crystal; space group; case; method; static dielectric constant
α-Li3Sb; -; +3.6% (0001) biaxial strain; DFT (PBEsol); 14
rhombohedral BaCaPBr; No. 166; -; DFT (PBEsol); 12
tetragonal Cs2MgSnSe4; No. 121; -; DFT (PBEsol); 8
tetragonal ZnY2GeN4; No. 121; -; DFT (PBEsol); 14